First-principles data

Formula	Symmetry	Functional	Result	lab value
ZrTiO4	P21/m	PBEsol	lattice parameter a 6.176 Å; cell length b 3.623 Å; lattice constant c 6.685 Å; crystallographic density D_x 4.954 g/cc; mean nearest-neighbour (NN) spacing 1.905 Å; β (conventional cell) 114.5 °	ZrTiO4 (orthorhombic, Pbcn): density 5.15 g/cm³ (theoretical density from unit cell)
NbMo2ReS8	Imm2	PBE+D3(BJ)	lattice parameter a 3.161 Å; cell length b 24.18 Å; lattice constant c 5.476 Å; crystallographic density D_x 5.773 g/cc; mean nearest-neighbour (NN) spacing 2.399 Å; distance from sulfur to the closest atom in its first coordination shell 2.388 Å	-